Simulation summary

At the r2SCAN+D4 level, (N2O4)(Br2) (P-1) shows a cell volume per atom of 19 Å³/atom. At the r²SCAN level, rhombohedral Na5Sr4Nb7O24 (R3) shows a cell volume per atom of 13 Å³/atom. According to r²SCAN, tetragonal BaIrSn3 (I4mm) has a cell volume per atom of 27 Å³/atom. At the r²SCAN level, Ti5Ru6Sb3 (R3m) shows a cell volume per atom of 17 Å³/atom. At the r²SCAN level, rhombohedral Ba2BiTaO6 (R-3) (remark: without LO-TO splitting) shows a maximum zone-center phonon frequency (no LO-TO splitting) of 775 cm^-1. According to r2SCAN+rVV10, rhombohedral Tl2O (dithallium oxide) (R-3m) has a calculated density of 10.36 g cm⁻³, an energy above the lowest-energy combination of other phases of -82 meV atom⁻¹ and a cohesive energy of 3.20 eV/atom. In the lab, it shows a density of 10.36 g/cm³ (rhombohedral) and a cohesive energy of 2.69 eV per atom (heats of formation). According to GGA-PBEsol, YAl3B2 (P6/mmm) has a formation enthalpy of -0.1 eV/atom. At the HSE level, In2HfS5 (P-3m1) shows a theoretical smallest direct band-gap energy Eg,dir of 1.52 eV.